DFT results

[r2SCAN meta-GGA] tetragonal AuGa2YZn (space group I-4m2): electrons per atom (filled shells, Ga 4s) = 1.2, band centre from the Fermi level (filled shells, Ga 4s) = -7.13 eV, electrons per atom (filled shells, Ga 4p) = 2.8, band centre from the Fermi level (filled shells, Ga 4p) = -3.14 eV
[r2SCAN meta-GGA] orthorhombic NiSiZn (space group Pnma): electrons per atom (filled shells, Ni 3d) = 9.0, band centre from the Fermi level (filled shells, Ni 3d) = -2.76 eV, electrons per atom (filled shells, Zn 3d) = 10, band centre from the Fermi level (filled shells, Zn 3d) = -7.88 eV, electrons per atom (filled shells, Si 3p) = 3.4, band centre from the Fermi level (filled shells, Si 3p) = -4.79 eV
[r2SCAN+U] trigonal BiFe2O9Sr3 (space group P-3m1): electrons per atom (filled shells, O 2p) = 5.2, band centre from the Fermi level (filled shells, O 2p) = -2.87 eV
[r2SCAN meta-GGA] rhombohedral AgCa2O6Os (space group R3): electrons per atom (filled shells, Ag 4d) = 9.7, band centre from the Fermi level (filled shells, Ag 4d) = -2.98 eV, electrons per atom (filled shells, Os 5d) = 4.9, band centre from the Fermi level (filled shells, Os 5d) = -6.19 eV, electrons per atom (filled shells, O 2p) = 5.0, band centre from the Fermi level (filled shells, O 2p) = -3.78 eV
[r2SCAN meta-GGA] orthorhombic GaLa4Si3 (space group Pmm2): electrons per atom (filled shells, La 5d) = 2.2, band centre from the Fermi level (filled shells, La 5d) = -1.79 eV, electrons per atom (filled shells, La 4f) = 0.1, band centre from the Fermi level (filled shells, La 4f) = -1.51 eV, electrons per atom (filled shells, Ga 4s) = 1.1, band centre from the Fermi level (filled shells, Ga 4s) = -6.13 eV
[r2SCAN meta-GGA] monoclinic AcBeBrF4 (space group C2/m): electrons per atom (filled shells, Ac 6d) = 0.9, band centre from the valence band top (filled shells, Ac 6d) = -4.36 eV, electrons per atom (filled shells, Ac 5f) = 0.4, band centre from the valence band top (filled shells, Ac 5f) = -3.95 eV, electrons per atom (filled shells, Br 4p) = 5.3, band centre from the valence band top (filled shells, Br 4p) = -1.27 eV
[r2SCAN+rVV10] orthorhombic antimony trifluoride (SbF3) (space group Imm2): electrons per atom (filled shells, Sb 5s) = 1.7, band centre from the valence band top (filled shells, Sb 5s) = -4.44 eV, electrons per atom (filled shells, Sb 5p) = 1.2, band centre from the valence band top (filled shells, Sb 5p) = -3.09 eV, electrons per atom (filled shells, F 2p) = 5.6, band centre from the valence band top (filled shells, F 2p) = -2.88 eV
[r2SCAN meta-GGA] orthorhombic AsSc2Zr (space group Cmcm): electrons per atom (filled shells, Sc 3d) = 1.9, band centre from the Fermi level (filled shells, Sc 3d) = -1.51 eV, electrons per atom (filled shells, Zr 4d) = 3.3, band centre from the Fermi level (filled shells, Zr 4d) = -1.28 eV, electrons per atom (filled shells, As 4s) = 1.6, band centre from the Fermi level (filled shells, As 4s) = -11.52 eV
[r2SCAN meta-GGA] trigonal O6SbScTi (space group P-31c): electrons per atom (filled shells, Sb 5p) = 1.0, band centre from the valence band top (filled shells, Sb 5p) = -4.47 eV, electrons per atom (filled shells, O 2p) = 5.0, band centre from the valence band top (filled shells, O 2p) = -2.18 eV
[r2SCAN meta-GGA] monoclinic C3Si3Ta2Ti4 (space group C2/c): electrons per atom (filled shells, C 2p) = 3.3, band centre from the Fermi level (filled shells, C 2p) = -4.19 eV
[r2SCAN meta-GGA] hexagonal As3YZn3 (space group P63/mmc): electrons per atom (filled shells, Y 4d) = 2.0, electrons per atom (filled shells, Zn 3d) = 10, band centre from the valence band top (filled shells, Zn 3d) = -7.61 eV, electrons per atom (filled shells, As 4s) = 1.7, band centre from the valence band top (filled shells, As 4s) = -11.43 eV, electrons per atom (filled shells, As 4p) = 4.5
[r2SCAN meta-GGA] monoclinic CN2O2Y6 (space group C2/m): electrons per atom (filled shells, Y 4d) = 1.7, band centre from the Fermi level (filled shells, Y 4d) = -3.07 eV, electrons per atom (filled shells, C 2p) = 3.3, band centre from the Fermi level (filled shells, C 2p) = -2.31 eV, electrons per atom (filled shells, O 2p) = 4.9, band centre from the Fermi level (filled shells, O 2p) = -5.92 eV
[r2SCAN+rVV10] C18H20N8O2Pt (space group P-1): electrons per atom (filled shells, N 2p) = 3.6, band centre from the valence band top (filled shells, N 2p) = -3.77 eV, electrons per atom (filled shells, H 1s) = 0.6, band centre from the valence band top (filled shells, H 1s) = -5.82 eV
[r2SCAN meta-GGA] RbRhSeS (space group R3m): electrons per atom (filled shells, Rb 4p) = 6.0, band centre from the valence band top (filled shells, Rb 4p) = -11.75 eV, electrons per atom (filled shells, Rh 4d) = 7.9, band centre from the valence band top (filled shells, Rh 4d) = -2.23 eV, electrons per atom (filled shells, Se 4p) = 4.5, band centre from the valence band top (filled shells, Se 4p) = -3.01 eV
[r2SCAN+U+rVV10] orthorhombic cesium tetraiodoferrate(III) (CsFeI4) (space group Ccce): electrons per atom (filled shells, Cs 5p) = 6.0, band centre from the valence band top (filled shells, Cs 5p) = -7.36 eV, electrons per atom (filled shells, Fe 3d) = 6.1, band centre from the valence band top (filled shells, Fe 3d) = -5.44 eV, electrons per atom (filled shells, I 5p) = 5.5, band centre from the valence band top (filled shells, I 5p) = -1.34 eV
[r2SCAN meta-GGA] Sr2NiRh3Sb4 (space group P-4m2): electrons per atom (filled shells, Ni 3d) = 9.0, band centre from the Fermi level (filled shells, Ni 3d) = -1.61 eV, electrons per atom (filled shells, Rh 4d) = 8.6, band centre from the Fermi level (filled shells, Rh 4d) = -2.53 eV, electrons per atom (filled shells, Sb 5s) = 1.6, band centre from the Fermi level (filled shells, Sb 5s) = -10.04 eV
[r2SCAN meta-GGA] tetragonal GaIr4Sc5 (space group P4/mmm): electrons per atom (filled shells, Ga 4p) = 2.5, band centre from the Fermi level (filled shells, Ga 4p) = -2.81 eV
[r2SCAN meta-GGA] Sr2MgZn5 (space group Cmcm): electrons per atom (filled shells, Zn 3d) = 10, band centre from the Fermi level (filled shells, Zn 3d) = -7.30 eV
[r2SCAN+U+rVV10] tetragonal Br6CuK2Mn (space group I4/m): electrons per atom (filled shells, K 3p) = 6.0, band centre from the valence band top (filled shells, K 3p) = -12.94 eV, electrons per atom (filled shells, Cu 3d) = 9.5, band centre from the valence band top (filled shells, Cu 3d) = -2.43 eV, electrons per atom (filled shells, Mn 3d) = 5.2, band centre from the valence band top (filled shells, Mn 3d) = -3.87 eV
[r2SCAN+rVV10] triclinic C12H32Er2O22 (space group P-1): electrons per atom (filled shells, Er 5d) = 1.1, band centre from the valence band top (filled shells, Er 5d) = -3.15 eV, electrons per atom (filled shells, H 1s) = 0.5, band centre from the valence band top (filled shells, H 1s) = -5.20 eV, electrons per atom (filled shells, C 2p) = 2.5, band centre from the valence band top (filled shells, C 2p) = -4.38 eV
[r2SCAN meta-GGA] Ag7Te (space group Fm-3m): electrons per atom (filled shells, Ag 4d) = 9.9, band centre from the Fermi level (filled shells, Ag 4d) = -4.95 eV, electrons per atom (filled shells, Te 5s) = 1.9, band centre from the Fermi level (filled shells, Te 5s) = -12.08 eV, electrons per atom (filled shells, Te 5p) = 4.4, band centre from the Fermi level (filled shells, Te 5p) = -4.51 eV
[r2SCAN+rVV10] trigonal Br3I4Nb3S (space group P3m1): electrons per atom (filled shells, Nb 4d) = 4.1, band centre from the valence band top (filled shells, Nb 4d) = -2.33 eV, electrons per atom (filled shells, S 3p) = 4.3, band centre from the valence band top (filled shells, S 3p) = -3.17 eV, electrons per atom (filled shells, I 5p) = 5.2, band centre from the valence band top (filled shells, I 5p) = -2.48 eV
[r2SCAN meta-GGA] orthorhombic B4PuRe (space group Pbam): electrons per atom (filled shells, B 2p) = 2.4, band centre from the Fermi level (filled shells, B 2p) = -4.66 eV
[r2SCAN+U] orthorhombic BiCaNiO9P2 (space group Pnma): electrons per atom (filled shells, P 3p) = 1.0, band centre from the Fermi level (filled shells, P 3p) = -5.84 eV, electrons per atom (filled shells, O 2p) = 5.1, band centre from the Fermi level (filled shells, O 2p) = -3.56 eV
[r2SCAN meta-GGA] tetragonal MnPt2Ta (space group P4/mmm): electrons per atom (filled shells, Ta 5d) = 4.0, band centre from the Fermi level (filled shells, Ta 5d) = -3.56 eV, electrons per atom (filled shells, Mn 3d) = 5.7, band centre from the Fermi level (filled shells, Mn 3d) = -2.68 eV, electrons per atom (filled shells, Pt 5d) = 8.9, band centre from the Fermi level (filled shells, Pt 5d) = -4.59 eV
[r2SCAN meta-GGA] Ca2Ni2Al (space group C2/c): electrons per atom (filled shells, Ni 3d) = 9.0, band centre from the Fermi level (filled shells, Ni 3d) = -1.63 eV, electrons per atom (filled shells, Al 3p) = 2.9, band centre from the Fermi level (filled shells, Al 3p) = -2.34 eV
[r2SCAN meta-GGA] orthorhombic lanthanum gadolinium oxide (LaGdO3) (space group Pnma): electrons per atom (filled shells, Gd 4f) = 7.1, band centre from the valence band top (filled shells, Gd 4f) = -1.72 eV, electrons per atom (filled shells, O 2p) = 4.8, band centre from the valence band top (filled shells, O 2p) = -1.42 eV
[r2SCAN meta-GGA] tetragonal AuPt4Sn3Sr2 (space group P-4m2): electrons per atom (filled shells, Sn 5p) = 2.9, band centre from the Fermi level (filled shells, Sn 5p) = -3.40 eV
[r2SCAN meta-GGA] rhombohedral Cu3PuSe3 (space group R-3): electrons per atom (filled shells, Cu 3d) = 9.8, band centre from the valence band top (filled shells, Cu 3d) = -2.58 eV, electrons per atom (filled shells, Pu 6d) = 2.2, electrons per atom (filled shells, Pu 5f) = 5.4, band centre from the valence band top (filled shells, Pu 5f) = -1.14 eV, electrons per atom (filled shells, Se 4p) = 4.7
[r2SCAN+rVV10] triclinic nitrochlorobenzene (C6H4O2NCl) (space group P-1): electrons per atom (filled shells, C 2p) = 2.6, band centre from the valence band top (filled shells, C 2p) = -5.00 eV, electrons per atom (filled shells, H 1s) = 0.6, band centre from the valence band top (filled shells, H 1s) = -5.85 eV, electrons per atom (filled shells, O 2p) = 4.7, band centre from the valence band top (filled shells, O 2p) = -3.20 eV
[r2SCAN meta-GGA] trigonal Cu2ScSi2Y (space group P-3m1): electrons per atom (filled shells, Si 3p) = 3.5, band centre from the Fermi level (filled shells, Si 3p) = -2.92 eV
[r2SCAN meta-GGA] monoclinic V5W7 (space group C2/m): electrons per atom (filled shells, V 3d) = 3.9, band centre from the Fermi level (filled shells, V 3d) = -1.50 eV, electrons per atom (filled shells, W 5d) = 5.0, band centre from the Fermi level (filled shells, W 5d) = -2.46 eV